{"formula": "Ge•(Si₂Ge) dangling bond near the relaxed Si0.75Ge0.25(001)/SiO2 boundary", "case": "1.4 Å into the Si0.75Ge0.25 from interface 1, total charge 0, reaction: Ge• + HF → Ge-F + H", "xc": "r²SCAN", "remark": "one path at one site in one model; the released atom ends up bonded, not free; not checked against measurements", "energy of the initial state with respect to the neutral dangling bond plus free HF [eV]": -0.16, "energy of the transition state with respect to the neutral dangling bond plus free HF [eV]": 1.49, "final-state energy on the reaction path, measured from the unreacted neutral dangling bond and isolated HF [eV]": 0.38}
{"formula": "dangling bond on a C atom bonded to three C, near the interface of SiO2 on diamond(111)", "case": "0.7 Å into the diamond from interface 1, total charge 0, reaction: C• + HF → C-F + H", "xc": "r2SCAN+rVV10", "remark": "one path at one site in one model; not checked against measurements", "energy of the initial state with respect to the neutral dangling bond plus free HF [eV]": -0.40, "energy of the transition state with respect to the neutral dangling bond plus free HF [eV]": 2.56, "final-state energy on the reaction path, measured from the unreacted neutral dangling bond and isolated HF [eV]": 1.73, "asymptotic reaction energy (separated reactants to separated products) [eV]": 1.85}
{"formula": "dangling bond on Si bonded to two C and one O, near the interface between SiO2 and the underlying 3C-SiC(001)", "case": "0.8 Å into the 3C-SiC from interface 1, total charge 0, reaction: Si• + HF → Si-F + H", "xc": "RPBE", "remark": "one path at one site in one model; the released atom ends up bonded, not free; not checked against measurements", "energy of the initial state with respect to the neutral dangling bond plus free HF [eV]": 0.14, "energy of the transition state with respect to the neutral dangling bond plus free HF [eV]": 1.86}
{"formula": "Ge•(Si₂Ge) dangling bond near the relaxed Si0.5Ge0.5(001)/SiO2 boundary", "case": "0.5 Å into the Si0.5Ge0.5 from interface 2, total charge 0, reaction: Ge• + HF → Ge-F + H", "xc": "HSE06", "remark": "one path at one site in one model; the released atom ends up bonded, not free; not checked against measurements", "energy of the initial state with respect to the neutral dangling bond plus free HF [eV]": 0.03, "energy of the transition state with respect to the neutral dangling bond plus free HF [eV]": 1.19, "final-state energy on the reaction path, measured from the unreacted neutral dangling bond and isolated HF [eV]": 0.03}